With PBEsol, we obtain for TiOsTe (F-43m) a softest optical mode frequency at q = 0 (negative if unstable) of 191.7 cm-1 and a birefringence (ne − no) of 0.000.
With r2SCAN, we obtain for Pb₄HgS₃Se₂ (I4mm) a softest optical mode frequency at q = 0 (negative if unstable) of -31.57 cm-1.
In the lab, unstrained CuAlO2 (delafossite, R-3m) shows a thermal conductivity of 3.5 W/(m K) (298 K) and a thermal conductivity of 3.5 W/(m K) (298 K, bulk material). Calculations on delafossite CuAlO₂ (R-3m) ((11-20) plane strained biaxially by -1%) with PBEsol yield a softest optical mode frequency at q = 0 (negative if unstable) of 150.3 cm-1, a lattice thermal conductivity at 300 K, averaged over x, y and z of 65.26 W m⁻¹ K⁻¹, a phonon thermal conductivity κph in the plane normal to c at 300 K of 59.79 W m⁻¹ K⁻¹, a c-axis lattice thermal conductivity at 300 K of 76.21 W m⁻¹ K⁻¹ and a direction-averaged lattice contribution to the thermal conductivity at 300 K with every element isotopically pure of 66.30 W m⁻¹ K⁻¹.
Calculations on double perovskite LiLa₂NbO₆ ((001) plane strained biaxially by +1%) with r2SCAN yield a softest optical mode frequency at q = 0 (negative if unstable) of 62.12 cm-1, a direction-averaged optical dielectric constant of 4.566 and a long-wavelength index of refraction (isotropic average) of 2.137.
With HSE06, we obtain for Pb3Sn3SeS5 (Cm) (-0.75% biaxial strain in the (100) plane) a softest optical mode frequency at q = 0 (negative if unstable) of 42.12 cm-1.
With r2SCAN, we obtain for ScIn2N3 (P-3m1) (-1.5% biaxial strain in the (0001) plane) a softest optical mode frequency at q = 0 (negative if unstable) of 112.8 cm-1, a lattice thermal conductivity at 300 K, averaged over x, y and z of 15.14 W m⁻¹ K⁻¹, a phonon thermal conductivity κph in the plane normal to c at 300 K of 15.89 W m⁻¹ K⁻¹, a c-axis lattice thermal conductivity at 300 K of 13.63 W m⁻¹ K⁻¹ and a direction-averaged lattice contribution to the thermal conductivity at 300 K with every element isotopically pure of 15.16 W m⁻¹ K⁻¹.
With PET-OMat-S (machine-learned potential), we obtain for Sr₂Co₃O₅ (Immm) a softest optical mode frequency at q = 0 (negative if unstable) of 74.23 cm-1.
With SevenNet-0 (machine-learned potential), we obtain for Ge₄SSe₃ (Pmmm) a softest optical mode frequency at q = 0 (negative if unstable) of -175.2 cm-1.
Calculations on InAlSe₃ (R32) with PBEsol yield a softest optical mode frequency at q = 0 (negative if unstable) of 60.12 cm-1.
Calculations on BaSrAg₄Ge₂Si₂ (Amm2) ((001) plane strained biaxially by +1.5%) with r2SCAN yield a softest optical mode frequency at q = 0 (negative if unstable) of 45.41 cm-1.
Calculations on BaMg3La2 (P4/mmm) (-4.5% uniaxial strain along [110], other dimensions held) with PBEsol yield a softest optical mode frequency at q = 0 (negative if unstable) of 59.41 cm-1.
Calculations on NaAlSe₂ (C2/c) ((001) plane strained biaxially by -0.8%) with HSE06 yield a softest optical mode frequency at q = 0 (negative if unstable) of 59.46 cm-1.
With PET-MAD-S 1.6 (machine-learned potential), we obtain for Ag2ZnSiO4 (Pc) a softest optical mode frequency at q = 0 (negative if unstable) of 43.87 cm-1.
Calculations on In₄Se₃S (R3m) (uniaxial strain ∥ [11-20]: +0.5%) with MACE-MPA-0+D3(BJ) (machine-learned potential) yield a softest optical mode frequency at q = 0 (negative if unstable) of 17.09 cm-1.
Calculations on AgInSe₂ (R-3m) (uniaxial strain ∥ [1-100]: -0.75%) with PBEsol yield a softest optical mode frequency at q = 0 (negative if unstable) of 49.66 cm-1.
Calculations on Y₄PdZn (P4/mmm) with SevenNet-0 (machine-learned potential) yield a softest optical mode frequency at q = 0 (negative if unstable) of 39.67 cm-1.
Calculations on Zr₅Ru₃ (P4/mmm) with PBEsol yield a softest optical mode frequency at q = 0 (negative if unstable) of 63.26 cm-1.
With r2SCAN+rVV10, we obtain for SnTiS₂Se₂ (P3m1) (at 8 GPa) a softest optical mode frequency at q = 0 (negative if unstable) of 29.61 cm-1.
With PET-MAD-S 1.6 (machine-learned potential), we obtain for LiVOsGe (F-43m) a softest optical mode frequency at q = 0 (negative if unstable) of 194.7 cm-1.
With MACE-MPA-0 (machine-learned potential), we obtain for Ti₂CO (R3m) a softest optical mode frequency at q = 0 (negative if unstable) of 195.4 cm-1.
With HSE06, we obtain for Ga₆P₂As₃Sb (P-4m2) ((001) plane strained biaxially by +3%) a softest optical mode frequency at q = 0 (negative if unstable) of 53.56 cm-1.
Calculations on Zn₄Hg₂Se₂TeS₃ (C2) with Stillinger-Weber (force field) yield a softest optical mode frequency at q = 0 (negative if unstable) of 70.74 cm-1.
With PET-OMAD-S (machine-learned potential), we obtain for Cu₂InGaS₄ (I-4) (uniaxial strain ∥ [110]: +1.5%) a softest optical mode frequency at q = 0 (negative if unstable) of 67.60 cm-1.
Calculations on HgZn₄Te₅ (R3m) (at 1 GPa) with Stillinger-Weber (force field) yield a softest optical mode frequency at q = 0 (negative if unstable) of 27.23 cm-1.
With PBEsol, we obtain for ScMoN₃ (Ama2) ((100) plane strained biaxially by +3%) a softest optical mode frequency at q = 0 (negative if unstable) of 67.66 cm-1.
Calculations on GaAlB3N5 (R3m) (-0.75% biaxial strain in the (0001) plane) with r2SCAN yield a softest optical mode frequency at q = 0 (negative if unstable) of 130.0 cm-1, a direction-averaged optical dielectric constant of 4.782, a long-wavelength index of refraction (isotropic average) of 2.187 and a birefringence (ne − no) of 0.014.
With PET-OMat-S (machine-learned potential), we obtain for cubic TiS₂ (Fd-3m) a softest optical mode frequency at q = 0 (negative if unstable) of -77.45 cm-1.
Calculations on In₂Ga₂S₃Se (P3m1) (at 3 GPa) with HSE06+D3 yield a softest optical mode frequency at q = 0 (negative if unstable) of 24.90 cm-1.
Calculations on GeSi4 (I-4m2) with HSE06 yield a softest optical mode frequency at q = 0 (negative if unstable) of 89.34 cm-1.
Calculations on AuSn (P-6m2) with PBEsol yield a softest optical mode frequency at q = 0 (negative if unstable) of 74.66 cm-1.
With r2SCAN, we obtain for SrSnH₆ (Fm-3m) a softest optical mode frequency at q = 0 (negative if unstable) of -184.7 cm-1.
Calculations on CrLi₈ (I4/mmm) with MACE-MPA-0 (machine-learned potential) (remark: doubtful: it relaxed to a cell whose proportions differ from the given one's by over 8%) yield a softest optical mode frequency at q = 0 (negative if unstable) of 104.9 cm-1.